orthorhombic magnesium metaborate in Pbcn, neutral vacancy on the B sublattice, B-rich / r2SCAN / formation enthalpy: 8.99 eV
triclinic Sr<sub>3</sub>Ti<sub>6</sub>SnO<sub>16</sub> in P1, no spin / HSE06 / average volume per atom: 13.4 Å^3/atom
trigonal Sr<sub>2</sub>(CN<sub>2</sub>)F<sub>2</sub> in P-3m1 / r²SCAN+rVV10 / average volume per atom: 16.6 Å^3/atom
rhombohedral La<sub>4</sub>Ir<sub>2</sub>Br in R-3m / r²SCAN+D4 / K<sub>0</sub>: 37 GPa
monoclinic InNb<sub>3</sub>O<sub>9</sub> in C2/c / r²SCAN+rVV10 / computed minimum direct band gap: 4.18 eV
orthorhombic DyPdCd<sub>2</sub> in Cmcm / r²SCAN, harmonic / softest optical mode frequency at the Γ point (r2SCAN, negative for an unstable mode): 64 cm⁻¹ / r2SCAN frequency of the highest-lying Γ phonon before the LO-TO correction: 163 cm⁻¹ / r2SCAN frequency of the softest cell-doubling mode (imaginary shown as negative): 37 cm⁻¹ / frequency of the leading phonon instability in r²SCAN (negative, 0 if no mode is unstable): 0 cm⁻¹ / phonon cutoff frequency from r2SCAN: 164 cm⁻¹ / mode-averaged phonon frequency ω<sub>avg</sub> from the r2SCAN meta-GGA: 102 cm⁻¹
monoclinic MnCoSi<sub>2</sub> in P2<sub>1</sub> / r2SCAN / max. atomic moment: 1.79 Bohr magnetons / net magnetization: 0.54 T / unsigned degree of spin polarisation at E<sub>F</sub>: 67 % / energy of the lowest non-ferromagnetic order relative to the ferromagnetic state: 15 meV per magnetic atom
LiSn4Se5 in I4/m / r²SCAN+rVV10 / K<sub>0</sub>: 53 GPa
tetragonal Ba<sub>3</sub>CrO<sub>5</sub> in I4/mcm / r2SCAN / average volume per atom: 17.3 Å^3/atom
tetragonal Zr<sub>5</sub>Hg<sub>3</sub> in P4/mmm / r2SCAN (remark: the magnetic order is undecided) / magnetic moment: 0.05 μB/atom
Ba3Sc4O9 in R-3m, interstitial I / r²SCAN, against HSE06's band edges / donor CTL below the CB minimum: 3.13 eV / energy of the defect's acceptor level (E<sub>VBM</sub> = 0): 2.10 eV / min(E<sub>T</sub> − E<sub>V</sub>, E<sub>C</sub> − E<sub>T</sub>) for the deepest defect level: 2.10 eV
tetragonal Ra<sub>2</sub>AgScO<sub>4</sub> in P4/mmm / G0W0@r²SCAN (with r²SCAN's spin-orbit coupling added) / minimum vertical band gap from one-shot GW with spin-orbit coupling: 3.66 eV / computed direct QP gap minus fundamental QP gap (G_0W_0, SOC included): 0.31 eV